DFT results

Compound; System; Method; Remark; Reaction energy per molecule (from the uncoated surface and the gas, negative if favourable) [eV]
pristine AlN(10-10); ordered monolayer of the thiol C10H5F17S (R-SH → RS* + H*, R = 1H,1H,2H,2H-perfluorodecyl, H* on a surface anion), packing density 3.24 molecules/nm², 1 per supercell; r2SCAN+rVV10 on rev-vdW-DF2 geometries; not checked against measurements; -4.08
rutile TiO₂, clean (110) surface; ordered monolayer of the sulfonic acid C8H18O3S (R-SO3H → RSO3* + H*, R = octyl, H* on a surface anion), packing density 2.61 molecules/nm², 1 per supercell; optB88-vdW on rev-vdW-DF2 geometries; "not checked against measurements; sensitive to the slab's thickness"; -3.13
bare RuAl(110); ordered monolayer of the alcohol C18H38O (R-OH → RO* + ½ H2, R = octadecyl), 5.32 molecules per nm², 2 per cell; optB88-vdW on rev-vdW-DF2 geometries; "not checked against measurements; r2SCAN+rVV10's magnetism here may be an artefact"; -3.18
clean rhodium (111) surface; ordered monolayer of the sulfonic acid C6H6O3S (R-SO3H → RSO3* + ½ H2, R = phenyl), packing density 4.02 molecules/nm², 2 per supercell; optB88-vdW on rev-vdW-DF2 geometries; not checked against measurements; -1.71